Simulation summary

When CsNaS (P4/nmm) is calculated with r²SCAN+rVV10, the ΔEf is -1.3 eV/atom. When hexagonal Ca₃SiO₅ (P6₃mc, no. 186) is calculated with DFT (r2SCAN), the ΔEf is -3.3 eV/atom. Experiment gives Ca3SiO5 (phase not stated) a formation enthalpy of -688.4 kcal/mol (298 K). We ran r²SCAN+rVV10 on monoclinic C₅H₈O₅ (C2, no. 5) and found that its ΔEf is -0.7 eV/atom. We ran DFT (r2SCAN) on rhombohedral SrZrB₂O₆ (R3̄, no. 148) and found that its ΔEf is -3.2 eV/atom.